| crystal | symmetry | system | functional | result |
|---|---|---|---|---|
| wolframite-type TaScO4 | P2/c, No. 13 | - | SevenNet-l3i5+D3(BJ) (machine-learned potential) | atomic volume 11.8 A^3/atom |
| ordered AlAs0.25Sb0.75(11-20) slab | R3m, No. 160 | 6.4 Å slab | r2SCAN | ionization potential 5.27 eV |